Calculated properties

formula & space group & method & result \\
\hline
monoclinic MgP$_{2}$SnS$_{6}$ & C2, monoclinic & r2SCAN+rVV10 & E$_{form}$ -0.69 eV atom⁻¹ \\
orthorhombic Mg$_{6}$SiSnGe & Imm2, orthorhombic & DFT (PBE) & bulk modulus B 48 GPa \\